Calculated properties

Task: estimate the DFT-LDA result for rhombohedral ordered CaS$_{0.25}$Se$_{0.75}$ (space group R-3m, No. 166) (remark: doubtful: it includes the strain energy of another functional's geometry).
Answer: formation energy -2.15 eV per atom

Q: What does PET-OMAD-S (machine-learned potential) give for rhombohedral Ag$_{2}$Zn$_{3}$Ga$_{3}$ (space group R32, No. 155)?
A: The formation energy is -0.02 eV per atom.